1. hexagonal Sc2Fe3Pt (P63/mmc): r2SCAN meta-GGA plasma frequency 2.88 eV, rms Fermi velocity 2.92 ×10⁵ m/s, resistivity times mean free path 21.2 ×10⁻¹⁶ Ω m², lowest plasma frequency 2.86 eV, highest plasma frequency 2.92 eV, resistivity times mean free path along best axis 20.2 ×10⁻¹⁶ Ω m²
2. monoclinic Ca8CuAg2 (Cm): r2SCAN meta-GGA plasma frequency 2.59 eV, rms Fermi velocity 3.25 ×10⁵ m/s, resistivity times mean free path 26.0 ×10⁻¹⁶ Ω m², lowest plasma frequency 2.30 eV, highest plasma frequency 2.75 eV, resistivity times mean free path along best axis 23.9 ×10⁻¹⁶ Ω m²
3. monoclinic Pt2Ag5Au4 (P2/m): r2SCAN meta-GGA plasma frequency 5.71 eV, rms Fermi velocity 8.38 ×10⁵ m/s, resistivity times mean free path 13.1 ×10⁻¹⁶ Ω m², lowest plasma frequency 4.00 eV, highest plasma frequency 7.64 eV, resistivity times mean free path along best axis 7.29 ×10⁻¹⁶ Ω m²
4. tetragonal Li4Ir2GaSi (P-4m2): r2SCAN meta-GGA plasma frequency 6.50 eV, rms Fermi velocity 8.61 ×10⁵ m/s, resistivity times mean free path 10.3 ×10⁻¹⁶ Ω m², lowest plasma frequency 6.23 eV, highest plasma frequency 6.63 eV, resistivity times mean free path along best axis 9.72 ×10⁻¹⁶ Ω m²
5. tetragonal Sr2TiPt4Sn3 (P-4m2): r2SCAN meta-GGA plasma frequency 2.80 eV, rms Fermi velocity 3.85 ×10⁵ m/s, resistivity times mean free path 27.7 ×10⁻¹⁶ Ω m², lowest plasma frequency 1.01 eV, highest plasma frequency 3.35 eV, resistivity times mean free path along best axis 19.7 ×10⁻¹⁶ Ω m²
6. tetragonal Sr4FeSnO8 (P4/mmm): r²SCAN+U plasma frequency 1.59 eV, rms Fermi velocity 5.69 ×10⁵ m/s, resistivity times mean free path 114 ×10⁻¹⁶ Ω m², lowest plasma frequency 0.02 eV, highest plasma frequency 1.94 eV, resistivity times mean free path along best axis 76.1 ×10⁻¹⁶ Ω m²
7. Ca3Pt2Ag (P4/mmm): r2SCAN meta-GGA plasma frequency 5.19 eV, rms Fermi velocity 9.27 ×10⁵ m/s, resistivity times mean free path 17.9 ×10⁻¹⁶ Ω m², lowest plasma frequency 4.96 eV, highest plasma frequency 5.31 eV, resistivity times mean free path along best axis 17.0 ×10⁻¹⁶ Ω m²
8. tetragonal Th2Zn (I4/mcm): r2SCAN meta-GGA plasma frequency 4.13 eV, rms Fermi velocity 4.38 ×10⁵ m/s, resistivity times mean free path 13.7 ×10⁻¹⁶ Ω m², lowest plasma frequency 3.77 eV, highest plasma frequency 4.77 eV, resistivity times mean free path along best axis 11.0 ×10⁻¹⁶ Ω m²
9. Yb2Cu2In (P4/mbm): r2SCAN meta-GGA plasma frequency 3.57 eV, rms Fermi velocity 3.47 ×10⁵ m/s, resistivity times mean free path 14.8 ×10⁻¹⁶ Ω m², lowest plasma frequency 3.49 eV, highest plasma frequency 3.73 eV, resistivity times mean free path along best axis 13.9 ×10⁻¹⁶ Ω m²
10. monoclinic Y2AgGa2 (C2/m): r2SCAN meta-GGA plasma frequency 2.69 eV, rms Fermi velocity 3.71 ×10⁵ m/s, resistivity times mean free path 27.2 ×10⁻¹⁶ Ω m², lowest plasma frequency 1.95 eV, highest plasma frequency 3.23 eV, resistivity times mean free path along best axis 20.3 ×10⁻¹⁶ Ω m²
11. rhombohedral La2ScCo9 (R-3m): r2SCAN meta-GGA plasma frequency 2.99 eV, rms Fermi velocity 2.50 ×10⁵ m/s, resistivity times mean free path 17.4 ×10⁻¹⁶ Ω m², lowest plasma frequency 2.95 eV, highest plasma frequency 3.01 eV, resistivity times mean free path along best axis 16.0 ×10⁻¹⁶ Ω m²
12. tetragonal Y4SbTe3 (I4/mmm): r²SCAN+rVV10 plasma frequency 4.72 eV, rms Fermi velocity 7.17 ×10⁵ m/s, resistivity times mean free path 16.7 ×10⁻¹⁶ Ω m², lowest plasma frequency 3.73 eV, highest plasma frequency 5.14 eV, resistivity times mean free path along best axis 14.5 ×10⁻¹⁶ Ω m²
13. tetragonal Ca2Au4Ga3Al (P-4m2): r2SCAN meta-GGA plasma frequency 5.34 eV, rms Fermi velocity 7.70 ×10⁵ m/s, resistivity times mean free path 13.7 ×10⁻¹⁶ Ω m², lowest plasma frequency 3.20 eV, highest plasma frequency 6.13 eV, resistivity times mean free path along best axis 10.3 ×10⁻¹⁶ Ω m²
14. monoclinic YSc12Zr5 (C2/m): r2SCAN meta-GGA plasma frequency 2.14 eV, rms Fermi velocity 2.05 ×10⁵ m/s, resistivity times mean free path 25.1 ×10⁻¹⁶ Ω m², lowest plasma frequency 1.12 eV, highest plasma frequency 2.49 eV, resistivity times mean free path along best axis 18.5 ×10⁻¹⁶ Ω m²
15. rhombohedral MgMnAu4Al2 (R-3m): r2SCAN meta-GGA plasma frequency 5.70 eV, rms Fermi velocity 8.84 ×10⁵ m/s, resistivity times mean free path 14.3 ×10⁻¹⁶ Ω m², lowest plasma frequency 4.55 eV, highest plasma frequency 6.20 eV, resistivity times mean free path along best axis 12.4 ×10⁻¹⁶ Ω m²
16. La4RuAu (C2/c): r2SCAN meta-GGA plasma frequency 2.03 eV, rms Fermi velocity 2.21 ×10⁵ m/s, resistivity times mean free path 28.6 ×10⁻¹⁶ Ω m², lowest plasma frequency 1.83 eV, highest plasma frequency 2.18 eV, resistivity times mean free path along best axis 26.1 ×10⁻¹⁶ Ω m²
17. hexagonal Ta2Be3Al (P63/mmc): r2SCAN meta-GGA plasma frequency 3.22 eV, rms Fermi velocity 2.95 ×10⁵ m/s, resistivity times mean free path 15.9 ×10⁻¹⁶ Ω m², lowest plasma frequency 2.55 eV, highest plasma frequency 4.25 eV, resistivity times mean free path along best axis 10.3 ×10⁻¹⁶ Ω m²
18. orthorhombic Y4Ag3Al (Pmm2): r2SCAN meta-GGA plasma frequency 2.69 eV, rms Fermi velocity 2.84 ×10⁵ m/s, resistivity times mean free path 21.4 ×10⁻¹⁶ Ω m², lowest plasma frequency 2.08 eV, highest plasma frequency 3.36 eV, resistivity times mean free path along best axis 14.1 ×10⁻¹⁶ Ω m²
19. monoclinic Pd4BBi (C2/c): r2SCAN meta-GGA plasma frequency 4.29 eV, rms Fermi velocity 6.07 ×10⁵ m/s, resistivity times mean free path 17.2 ×10⁻¹⁶ Ω m², lowest plasma frequency 3.71 eV, highest plasma frequency 4.56 eV, resistivity times mean free path along best axis 15.4 ×10⁻¹⁶ Ω m²
20. cubic La4PtAl12 (Im-3m): r2SCAN meta-GGA plasma frequency 2.87 eV, rms Fermi velocity 5.27 ×10⁵ m/s, resistivity times mean free path 34.0 ×10⁻¹⁶ Ω m²
21. orthorhombic CrRhPt4 (Fddd): r2SCAN meta-GGA plasma frequency 3.31 eV, rms Fermi velocity 2.07 ×10⁵ m/s, resistivity times mean free path 10.5 ×10⁻¹⁶ Ω m², lowest plasma frequency 2.80 eV, highest plasma frequency 3.93 eV, resistivity times mean free path along best axis 8.14 ×10⁻¹⁶ Ω m²
22. monoclinic YFeC2 (Cc): r2SCAN meta-GGA plasma frequency 0.97 eV, rms Fermi velocity 1.94 ×10⁵ m/s, resistivity times mean free path 113 ×10⁻¹⁶ Ω m², lowest plasma frequency 0.58 eV, highest plasma frequency 1.15 eV, resistivity times mean free path along best axis 79.9 ×10⁻¹⁶ Ω m²
23. monoclinic Y5ScP6 (C2/m): r2SCAN meta-GGA plasma frequency 1.85 eV, rms Fermi velocity 6.07 ×10⁵ m/s, resistivity times mean free path 89.3 ×10⁻¹⁶ Ω m², lowest plasma frequency 1.84 eV, highest plasma frequency 1.86 eV, resistivity times mean free path along best axis 88.2 ×10⁻¹⁶ Ω m²
24. rhombohedral LaTa2Ni9 (R-3m): r2SCAN meta-GGA plasma frequency 2.55 eV, rms Fermi velocity 2.24 ×10⁵ m/s, resistivity times mean free path 18.2 ×10⁻¹⁶ Ω m², lowest plasma frequency 2.38 eV, highest plasma frequency 2.86 eV, resistivity times mean free path along best axis 15.4 ×10⁻¹⁶ Ω m²
25. monoclinic Ca3Co2Ga3 (C2/m): r2SCAN meta-GGA plasma frequency 2.92 eV, rms Fermi velocity 4.00 ×10⁵ m/s, resistivity times mean free path 25.9 ×10⁻¹⁶ Ω m², lowest plasma frequency 1.59 eV, highest plasma frequency 4.43 eV, resistivity times mean free path along best axis 12.3 ×10⁻¹⁶ Ω m²
26. tetragonal Sr2MgPd4Bi3 (P-4m2): r²SCAN+rVV10 plasma frequency 3.87 eV, rms Fermi velocity 5.66 ×10⁵ m/s, resistivity times mean free path 19.6 ×10⁻¹⁶ Ω m², lowest plasma frequency 2.91 eV, highest plasma frequency 4.26 eV, resistivity times mean free path along best axis 16.1 ×10⁻¹⁶ Ω m²
27. La3Pd5 (P-62m): r2SCAN meta-GGA plasma frequency 2.49 eV, rms Fermi velocity 3.71 ×10⁵ m/s, resistivity times mean free path 31.6 ×10⁻¹⁶ Ω m², lowest plasma frequency 2.42 eV, highest plasma frequency 2.62 eV, resistivity times mean free path along best axis 28.7 ×10⁻¹⁶ Ω m²
28. Ca2Au3ZnSi4 (P-4m2): r2SCAN meta-GGA plasma frequency 4.54 eV, rms Fermi velocity 7.63 ×10⁵ m/s, resistivity times mean free path 19.2 ×10⁻¹⁶ Ω m², lowest plasma frequency 3.40 eV, highest plasma frequency 5.02 eV, resistivity times mean free path along best axis 16.4 ×10⁻¹⁶ Ω m²
29. Ti3NbIn2 (P4/mmm): r2SCAN meta-GGA plasma frequency 3.14 eV, rms Fermi velocity 3.65 ×10⁵ m/s, resistivity times mean free path 19.3 ×10⁻¹⁶ Ω m², lowest plasma frequency 1.21 eV, highest plasma frequency 3.75 eV, resistivity times mean free path along best axis 13.7 ×10⁻¹⁶ Ω m²
30. orthorhombic Nb6Mo5Rh (Immm): r2SCAN meta-GGA plasma frequency 5.41 eV, rms Fermi velocity 5.74 ×10⁵ m/s, resistivity times mean free path 10.4 ×10⁻¹⁶ Ω m², lowest plasma frequency 5.03 eV, highest plasma frequency 5.82 eV, resistivity times mean free path along best axis 9.46 ×10⁻¹⁶ Ω m²
31. monoclinic La2ZnSn (P21/m): r2SCAN meta-GGA plasma frequency 1.60 eV, rms Fermi velocity 2.27 ×10⁵ m/s, resistivity times mean free path 47.1 ×10⁻¹⁶ Ω m², lowest plasma frequency 0.81 eV, highest plasma frequency 2.11 eV, resistivity times mean free path along best axis 28.2 ×10⁻¹⁶ Ω m²
32. monoclinic Nb6CoRu5 (C2/m): r2SCAN meta-GGA plasma frequency 3.51 eV, rms Fermi velocity 2.91 ×10⁵ m/s, resistivity times mean free path 13.2 ×10⁻¹⁶ Ω m², lowest plasma frequency 2.92 eV, highest plasma frequency 3.89 eV, resistivity times mean free path along best axis 10.9 ×10⁻¹⁶ Ω m²